First-principles data

Task: estimate the HSE06 result for NaAgAu₂F₈ (I422) (remark: doubtful: it includes the strain energy of another functional's geometry).
Answer: mixing enthalpy with respect to I4/mcm AgAuF₄ and I4/mcm NaAuF₄ 1.154 meV/atom